First-principles data

According to r²SCAN+rVV10, a top La atom (originally bonded to 9 F) carrying 2 tfac (the surface has 2 F fewer; tfac = trifluoroacetylacetonate) on LaF$_3$(0001) slab (cell area 1.33 nm²) (remark: a state may be metastable) has a Bader charge of the La atom of 2.39 e, a total Bader charge of the ligands of -1.55 e, an outward displacement of the La atom of 0.11 Å, a length of the La atom's shortest bond to the surface of 2.38 Å and a number of the La atom's remaining bonds to the surface of 7.